Computed values

PBE+D3(BJ) run on Sn3S4Se2 in Cm finished: E_form = -0.47 eV/atom
HSEsol run on InGa2Al2Sb5 in R3m finished: calculated minimum direct band gap = 0.595 eV
DFT-r2SCAN run on Hf3Zr3C2N4 in Pm finished: mean Hf–neighbor distance (6 nearest neighbors) = 2.297 Å, mean Zr–neighbor distance (6 nearest neighbors) = 2.297 Å
PET-OMAD-S (machine-learned potential) run on SnSi4C3Ge2 in P3m1 finished: lowest optical phonon frequency at Γ (imaginary shown as negative) = 59.42 1/cm